Simulation summary

Crystal & System & Method & Remark & Result \\
\hline
clean W(110) surface & reaction MoO2Cl2 → MoO2Cl2* (between the inhibitors) at a full inhibitor layer of acetylacetone (enol) (bound by Hacac → C5H7O2* + ½ H2; 2.7 per nm²), in-plane cell area 1.48 nm², pressure of the gas 10 Pa & transition-state theory on r2SCAN+rVV10 & not checked against measurements; from a constrained structure, not a true saddle; the top may be a constrained point on the way into the layer; with estimated vibrations & log10(A / s⁻¹) for the reaction from the adsorbed state at 400 °C 12.2; log10(k/s⁻¹) from the adsorbed state at 400 °C 9.0 \\
amorphous HfO2 with 6.7 OH per nm² & reaction O-H* + MoOF4 → O-MoF4(OH)*, 1.19 nm² cell, gas at 10 Pa & transition-state theory on r2SCAN+rVV10 & this method missed its lab check on sticking probabilities; a higher saddle may lie on the way; includes a rearrangement of the surface; one patch of a glass that a learned potential made; other bonds change too; the adsorbed molecule has a nearly broken bond; the saddle may be that of another motion; with estimated vibrations & log10(A / s⁻¹) for the reaction from the adsorbed state at 250 °C 13.8; log10(k/s⁻¹) from the adsorbed state at 250 °C 0.2 \\
amorphous SiO$_2$ with 4.1 OH/nm² & reaction O-H* + Ru(tmm)(CO)3 → O-Ru(CO)3(tmm·H)* (Ru(tmm)(CO)3 = tricarbonyl(trimethylenemethane)ruthenium) at a full inhibitor layer of 1,2,4-triazole (bound by triazole + OH* → C2H2N3* + H2O; 3.4 per nm²), in-plane cell area 1.45 nm², pressure of the gas 10 Pa & transition-state theory on r2SCAN+rVV10 & not checked against measurements; an unconfirmed saddle; one patch of a glass that a learned potential made; the slab has a lower form; with estimated vibrations & log10(A / s⁻¹) for the reaction from the adsorbed state at 250 °C 11.9; log10(k/s⁻¹) from the adsorbed state at 250 °C -8.3 \\
bare NiSi(010), in the setting Pnma, whose b is the shortest axis & reaction HfCl4 → HfCl3* + Cl* at a full inhibitor layer of butanethiol (bound by BuSH → C4H9S* + H*; 4.4 per nm²), less one molecule per cell,, 1.13 nm² cell, gas at 10 Pa & transition-state theory on r2SCAN+rVV10 & not checked against measurements; a higher saddle may lie on the way; other bonds change too; the reference layer relaxed to a lower form; the slab has a lower form; with estimated vibrations & log10(A / s⁻¹) for the reaction from the adsorbed state at 250 °C 13.1; log10(k/s⁻¹) from the adsorbed state at 250 °C 3.8 \\